{"formula": "CH7In3O", "sg": "P-1", "xc": "DD-r2SCANH", "calculated lowest direct band-gap energy E_dir [eV]": 3.069}
{"formula": "tetragonal OCl2", "sg": "I4_1/amd", "case": "at 2 GPa", "xc": "HSE06+D3", "calculated lowest direct band-gap energy E_dir [eV]": 3.064}
{"formula": "monoclinic HgPbBaO2Cl2", "sg": "Cm", "case": "on the lattice of BaPbHgO2Br2", "xc": "TPSS", "calculated lowest direct band-gap energy E_dir [eV]": 3.199}
{"formula": "monoclinic In2Se5", "sg": "Cc", "case": "-2% uniaxial strain along [100]", "xc": "r2SCANh", "calculated lowest direct band-gap energy E_dir [eV]": 2.140}
{"formula": "tetragonal AuH4WNTe4", "sg": "I-4", "xc": "HSE06+D3", "calculated lowest direct band-gap energy E_dir [eV]": 1.302}
{"formula": "Sr4ZnO5", "sg": "I4", "xc": "AM05", "calculated lowest direct band-gap energy E_dir [eV]": 2.679}
{"formula": "triclinic CH3F2NOS", "sg": "P-1", "case": "+1% biaxial strain in the (100) plane", "xc": "rVV10", "calculated lowest direct band-gap energy E_dir [eV]": 4.478}
{"formula": "tetragonal AlGa3In4As8", "sg": "P-4m2", "xc": "HSE06 hybrid DFT", "calculated lowest direct band-gap energy E_dir [eV]": 0.855, "median of the optical transition energies [eV]": 4.551}